Ti6IrSe2 (P-62m) / r2SCAN meta-GGA / free-carrier plasma energy without interband screening: 3.16 eV / smallest eigenvalue of the unscreened plasma frequency tensor: 2.05 eV / lowest-energy plasmon: 18.87 eV / quasi-static Q_LSPR (−ε_1/ε_2) at 633 nm: 0.15 / solar absorptance of an opaque sample: 39 % / light transmittance τ_v of a 10 nm layer: 20 %